Calculated properties

Q: What does PET-OMAD-S (machine-learned potential) give for Pd4Se in #114 (+1.2% strain applied along the [001] axis)?
A: The min. optical phonon freq. at Γ (imag. as negative) is 56.35 cm-1.

When MgSiO3 (enstatite, Pbca) at ambient pressure is measured, the thermal conductivity is 4.34 W/(m K) (293 K), the thermal conductivity is 4.47 W/(m K) (293 K) and the thermal conductivity is 4.5 W/(m K) (298 K, average of literature measurements, mostly 20-35 C).
Q: What does GGA-PBEsol give for LiNbO3-type magnesium metasilicate (at a pressure of 6 GPa)?
A: The min. optical phonon freq. at Γ (imag. as negative) is 274.6 cm-1, the isotropic average of the lattice thermal conductivity tensor at 300 K is 23.93 W m-1 K-1, the in-plane (⊥ c) lattice thermal conductivity at 300 K is 24.29 W m-1 K-1, the κ_L along the c axis at 300 K is 23.21 W m-1 K-1 and the direction-averaged lattice contribution to the thermal conductivity at 300 K with every element isotopically pure is 24.37 W m-1 K-1.

Task: estimate the MACE-MPA-0 (machine-learned potential) result for HgCdMn2S3Se in #6 (lattice parameters set to Zn2CdHgS3Se values).
Answer: min. optical phonon freq. at Γ (imag. as negative) 24.76 cm-1

Task: estimate the r2SCAN+D3(BJ) result for TeSe2 in #5 (+0.8% strain applied along the [010] axis).
Answer: min. optical phonon freq. at Γ (imag. as negative) 102.3 cm-1

Task: estimate the PET-OMat-S (machine-learned potential) result for TiRh4Zn2Mg in P4/mmm.
Answer: min. optical phonon freq. at Γ (imag. as negative) 96.15 cm-1

Q: What does GGA-PBEsol give for Heusler AlCo2Ti in #225?
A: The min. optical phonon freq. at Γ (imag. as negative) is 226.3 cm-1.

Task: estimate the r2SCAN meta-GGA result for TlCdRbCl6 in #149.
Answer: min. optical phonon freq. at Γ (imag. as negative) 46.27 cm-1

Task: estimate the DFT-LDA result for 2H-tungsten telluride ((0001) plane strained biaxially by +1.6%).
Answer: min. optical phonon freq. at Γ (imag. as negative) 27.32 cm-1